DFT results

According to r2SCAN on HSE06 geometries, a vacancy of C next to a vacancy of C in 3C-SiC [F-43m] (3C polytype, charge +1, spin 1/2, about Cs symmetry, nucleus: C with 4 Si at 1.87 to 2.02 Å, 3.43 Å from the atom with the most spin, mean of 2 alike) (remark: in a test radical the isotropic part was over 25% off the all-electron value) has an isotropic HFCC for ¹³C of 42.1 MHz and a ¹³C anisotropic hyperfine parameter b (A∥ = a + 2b) of 4.56 MHz.